First-principles data

Q: What does MACE-MPA-0 (machine-learned potential) give for tetragonal Ca4PSbO (I4mm)?
A: The K_0 is 47 GPa.

Task: estimate the PET-OMAD-S (machine-learned potential) result for Ag4BrCl3 (Pm-3m).
Answer: K_0 55 GPa

Q: What does PET-OMAD-S (machine-learned potential) give for CsPbI2Cl (P4/mmm)?
A: The K_0 is 18 GPa.

Task: estimate the MACE-MPA-0 (machine-learned potential) result for KNaPt4Se3S3 (Cm).
Answer: K_0 22 GPa

Q: What does PET-OMat-S (machine-learned potential) give for tetragonal TiNbW2Al12 (I4/mmm)?
A: The K_0 is 129 GPa.

Q: What does PET-OMAD-S (machine-learned potential) give for tetragonal Si3Ge (P-4m2)?
A: The K_0 is 82 GPa.

Task: estimate the DFT (LDA) result for tetragonal Al (I4/mmm).
Answer: K_0 83 GPa
When Al (Fm-3m) is measured, the bulk modulus is 72.2 GPa (300 K).

Q: What does DFT-PBEsol give for LuInScAlO6 (R3)?
A: The K_0 is 176 GPa.

Task: estimate the PET-OMat-S (machine-learned potential) result for hexagonal HfZr4 (P-6m2).
Answer: K_0 92 GPa

Task: estimate the PET-OMAD-S (machine-learned potential) result for monoclinic SnGe2Si3N8 (Pm).
Answer: K_0 151 GPa

Task: estimate the PET-OMat-S (machine-learned potential) result for monoclinic Ag2As2S3Te2Se (Cm).
Answer: K_0 11 GPa

Task: estimate the DFT-PBEsol result for NaLi2TlTe3 (P4/mmm).
Answer: K_0 29 GPa

Task: estimate the DFT-PBE result for tetragonal PbSn4Se5 (I4/mmm).
Answer: K_0 48 GPa

Task: estimate the PET-OMAD-S (machine-learned potential) result for monoclinic InGa2Al2AsSb4 (C2).
Answer: K_0 50 GPa

Task: estimate the GFN1-xTB (tight binding) result for hexagonal B4P3N (P63mc).
Answer: K_0 198 GPa

Task: estimate the DFT-PBEsol result for Cd4Hg2SeS5 (P3m1).
Answer: K_0 59 GPa

Q: What does PET-OMAD-S (machine-learned potential) give for trigonal Ti3CN2 (P-3m1)?
A: The K_0 is 264 GPa.

Task: estimate the PET-MAD-S 1.6 (machine-learned potential) result for trigonal Mg3S2Te (P31m).
Answer: K_0 49 GPa

Q: What does DFT-PBE give for trigonal AlB2P2As (P3m1)?
A: The K_0 is 112 GPa.

Q: What does PET-OMAD-S (machine-learned potential) give for YSc4N5 (C2/m)?
A: The K_0 is 191 GPa.

Task: estimate the DFT-r2SCAN result for AlGaO3 (R3c).
Answer: K_0 244 GPa

Task: estimate the PET-OMAD-S (machine-learned potential) result for cubic ScAl3N4 (Pm-3m).
Answer: K_0 249 GPa

Q: What does PET-OMat-S (machine-learned potential) give for cubic Ti4Co3IrSb4 (P-43m)?
A: The K_0 is 133 GPa.

Q: What does PET-OMat-S (machine-learned potential) give for orthorhombic ScIn2N3 (Immm)?
A: The K_0 is 168 GPa.